First-principles data

Compound & Case & Functional & Remark & Result \\
\hline
NH$_{2}$/NH-terminated amorphous Si$_{3}$N$_{4}$ (4.3 NH$_{2}$/nm², 4.3 NH/nm²) & reaction MoOF4 → MoOF3* + F* (opening one of the surface's Si-N bonds), in-plane cell area 1.16 nm², pressure of the gas 10 Pa & transition-state theory on r²SCAN+rVV10 & this method missed its lab check on sticking probabilities; an electron probably moves on adsorption; its edge-sharing tetrahedra may be unusually reactive; one patch of a glass that a learned potential made; the slab has a lower form & log10(A / s⁻¹) for the reaction from the adsorbed state at 250 °C 12.6; log10 of the first-order rate constant for reaction of the adsorbed species, in s⁻¹, at 250 °C 5.5 \\
bare (110) face of molybdenum & reaction MoOCl4 → MoCl4* + O* at a full inhibitor layer of acetylacetone (enol) (bound by Hacac → C5H7O2* + ½ H2; 3.3 per nm²), in-plane cell area 1.54 nm², pressure of the gas 10 Pa & transition-state theory on r²SCAN+rVV10 & not checked against measurements; each molecule is taken to wait as the bound ion; from a constrained structure, not a true saddle; the adsorbed precursor is ionized, so this holds only at about one per cell; the inhibitors move aside, over an unknown barrier; with estimated vibrations & log10(A / s⁻¹) for the reaction from the adsorbed state at 400 °C 12.2; log10 of the first-order rate constant for reaction of the adsorbed species, in s⁻¹, at 400 °C 7.0 \\
wurtzite-structure (B4) CoO(0001) with 5.7 bridging OH per nm², standing in for the native oxide of cobalt & reaction O-H* + MoOF4 → O-MoF4(OH)*, in-plane cell area 1.40 nm², pressure of the gas 10 Pa & transition-state theory on r²SCAN+rVV10 & this method missed its lab check on sticking probabilities; a higher saddle may lie on the way; includes a rearrangement of the surface; other bonds change too; with estimated vibrations & log10(A / s⁻¹) for the reaction from the adsorbed state at 250 °C 13.2; log10 of the first-order rate constant for reaction of the adsorbed species, in s⁻¹, at 250 °C 6.1 \\
methylated amorphous SiO$_{2}$ as a model for SiOCH, with 2.8 Si–CH$_{3}$ nm⁻² and 1.4 OH nm⁻² & reaction O-[C4H12NSi]* + MoCl5 → O-MoCl4* + [C4H12NSi]Cl at a full inhibitor layer of bis(dimethylamino)dimethylsilane (bound by SiMe2(NMe2)2 + H* → SiC4H12N* + C2H7N; 0.7 per nm²), in-plane cell area 1.45 nm², pressure of the gas 10 Pa & transition-state theory on r²SCAN+rVV10 & not checked against measurements; one patch of a glass that a learned potential made; the adsorbed precursor is ionized, so this holds only at about one per cell; the slab may have a lower form; with estimated vibrations & log10(A / s⁻¹) for the reaction from the adsorbed state at 400 °C 11.8; log10 of the first-order rate constant for reaction of the adsorbed species, in s⁻¹, at 400 °C -9.1 \\
hydrogen-passivated Si$_{0.5}$Ge$_{0.5}$(100)-(2×1) surface with a single H on every dimer atom & reaction Ge-H* + SiHCl3 → Ge-SiHCl2* + HCl, in-plane cell area 1.22 nm², pressure of the gas 10 Pa & transition-state theory on r²SCAN+rVV10 & this method missed its lab check on sticking probabilities; an upper limit; one random arrangement of the alloy; other bonds change too; with estimated vibrations & log10(A / s⁻¹) for the reaction from the adsorbed state at 250 °C 12.3; log10 of the first-order rate constant for reaction of the adsorbed species, in s⁻¹, at 250 °C -4.1 \\
dimerized Si(100)-(2×1) surface saturated with one H atom per dimer atom & reaction butanal → C4H8O(H)* (in which the surface's Si-H bond parts, with what it took from the surface in brackets), in-plane cell area 1.18 nm², pressure of the gas 10 Pa & transition-state theory on r²SCAN+rVV10 & this method missed its lab check on sticking probabilities; with estimated vibrations & log10(A / s⁻¹) for the reaction from the adsorbed state at 250 °C 11.3; log10 of the first-order rate constant for reaction of the adsorbed species, in s⁻¹, at 250 °C 0.3 \\
bare Cu(111) & reaction AlMe2(OiPr) → AlMe(OiPr)* + Me* (AlMe2(OiPr) = isopropoxodimethylaluminium) at a full inhibitor layer of butanethiol (bound by BuSH → C4H9S* + ½ H2; 6.1 per nm²), 1.48 nm² cell, gas at 10 Pa & transition-state theory on r²SCAN+rVV10 & not checked against measurements; from a constrained structure, not a true saddle; the inhibitors move aside, over an unknown barrier; with estimated vibrations & log10(A / s⁻¹) for the reaction from the adsorbed state at 250 °C 11.8; log10 of the first-order rate constant for reaction of the adsorbed species, in s⁻¹, at 250 °C -32.4 \\
bare Ru(0001) & reaction AlMe3 → C3H8Al* + H* (by C-H scission; AlMe3 = trimethylaluminium) at a full inhibitor layer of butanethiol (bound by BuSH → C4H9S* + ½ H2; 5.7 per nm²), 1.57 nm² cell, gas at 10 Pa & transition-state theory on r²SCAN+rVV10 & not checked against measurements; a higher saddle may lie on the way; from a constrained structure, not a true saddle; other bonds change too; the inhibitors move aside, over an unknown barrier; the top may be a constrained point on the way into the layer; with estimated vibrations & log10(A / s⁻¹) for the reaction from the adsorbed state at 250 °C 10.5; log10 of the first-order rate constant for reaction of the adsorbed species, in s⁻¹, at 250 °C -13.9 \\
amorphous HfO2 with 6.7 OH per nm² & reaction O-H* + Hf(MeCp)2Me(OMe) → O-Hf(MeCp)2(OMe)* + CH4 (Hf(MeCp)2Me(OMe) = methoxo(methyl)bis(methylcyclopentadienyl)hafnium) at a full inhibitor layer of butylphosphonic acid (bound by BuPO3H2 + OH* → PC4H10O3* + H2O; 3.3 per nm²), 1.19 nm² cell, gas at 10 Pa & transition-state theory on r²SCAN+rVV10 & not checked against measurements; a spectator ligand has slipped on or left its metal; an unconfirmed saddle; one patch of a glass that a learned potential made; with estimated vibrations & log10(A / s⁻¹) for the reaction from the adsorbed state at 250 °C 10.1; log10 of the first-order rate constant for reaction of the adsorbed species, in s⁻¹, at 250 °C -14.0 \\
bare (110) face of tungsten & reaction MoO2Cl2 → MoO2Cl2* (between the inhibitors) at a full inhibitor layer of butylphosphonic acid (bound by BuPO3H2 → PC4H10O3* + ½ H2; 5.4 per nm²), less one molecule per cell,, in-plane cell area 1.48 nm², pressure of the gas 10 Pa & transition-state theory on r²SCAN+rVV10 & not checked against measurements; from a constrained structure, not a true saddle; the adsorbed precursor is ionized, so this holds only at about one per cell; the inhibitors move aside, over an unknown barrier; the reference layer relaxed to a lower form; the top may be a constrained point on the way into the layer; with estimated vibrations & log10(A / s⁻¹) for the reaction from the adsorbed state at 400 °C 12.2; log10 of the first-order rate constant for reaction of the adsorbed species, in s⁻¹, at 400 °C 6.9 \\
amorphous Al2O3 with 7.2 OH per nm² & reaction SiMe2Cl2 → SiMe2Cl* + Cl* (SiMe2Cl2 = dichlorodimethylsilane), 1.11 nm² cell, gas at 10 Pa & transition-state theory on r²SCAN+rVV10 & this method missed its lab check on sticking probabilities; a lower path may exist; one patch of a glass that a learned potential made; the slab has a lower form; with estimated vibrations & log10(A / s⁻¹) for the reaction from the adsorbed state at 250 °C 13.0; log10 of the first-order rate constant for reaction of the adsorbed species, in s⁻¹, at 250 °C 1.2 \\
Cu2O(100) with 5.6 bridging OH per nm² (a model of copper's native oxide) & reaction O-H* + HfCpCl3 → O-HfCl3* + CpH (HfCpCl3 = trichloro(cyclopentadienyl)hafnium), 1.43 nm² cell, gas at 10 Pa & transition-state theory on r²SCAN+rVV10 & this method missed its lab check on sticking probabilities; includes a rearrangement of the surface; with estimated vibrations & log10(A / s⁻¹) for the reaction from the adsorbed state at 250 °C 12.9; log10 of the first-order rate constant for reaction of the adsorbed species, in s⁻¹, at 250 °C 4.3 \\
a-TiO$_{2}$ with an OH site density of 4.1 sites/nm² & reaction O-[C5H13O2Si]* + Hf(NMe2)4 → O-Hf(NMe2)3* + [C5H13O2Si]NMe2 (Hf(NMe2)4 = tetrakis(dimethylamido)hafnium) at a full inhibitor layer of trimethoxy(propyl)silane (bound by Si(nPr)(OMe)3 + H* → SiC5H13O2* + CH4O; 2.0 per nm²), in-plane cell area 1.46 nm², pressure of the gas 10 Pa & transition-state theory on r²SCAN+rVV10 & not checked against measurements; from a constrained structure, not a true saddle; one patch of a glass that a learned potential made; with estimated vibrations & log10(A / s⁻¹) for the reaction from the adsorbed state at 250 °C 9.2; log10 of the first-order rate constant for reaction of the adsorbed species, in s⁻¹, at 250 °C 1.2 \\
bare (111) face of platinum & reaction SiMe3(NMe2) → SiMe3* + NMe2* (SiMe3(NMe2) = (dimethylamino)trimethylsilane), in-plane cell area 1.07 nm², pressure of the gas 10 Pa & transition-state theory on r²SCAN+rVV10 & this method missed its lab check on sticking probabilities; its electronic state is in doubt; with estimated vibrations & log10(A / s⁻¹) for the reaction from the adsorbed state at 250 °C 11.7; log10 of the first-order rate constant for reaction of the adsorbed species, in s⁻¹, at 250 °C 2.7 \\
bare (0001) face of cobalt & reaction MoO2Cl2 → MoO2Cl* + Cl* at a full inhibitor layer of aniline (bound by aniline → C6H6N* + ½ H2; 2.0 per nm²), less one molecule per cell,, in-plane cell area 1.47 nm², pressure of the gas 10 Pa & transition-state theory on r²SCAN+rVV10 & not checked against measurements; from a constrained structure, not a true saddle; with estimated vibrations & log10(A / s⁻¹) for the reaction from the adsorbed state at 400 °C 13.2; log10 of the first-order rate constant for reaction of the adsorbed species, in s⁻¹, at 400 °C 9.6 \\
a-WO$_{3}$ surface (4.1 OH nm⁻²) representing the native oxide of tungsten & reaction MoOF4 → MoOF3* + F*, in-plane cell area 1.46 nm², pressure of the gas 10 Pa & transition-state theory on r²SCAN+rVV10 & this method missed its lab check on sticking probabilities; one patch of a glass that a learned potential made; other bonds change too; with estimated vibrations & log10(A / s⁻¹) for the reaction from the adsorbed state at 250 °C 13.1; log10 of the first-order rate constant for reaction of the adsorbed species, in s⁻¹, at 250 °C 8.7 \\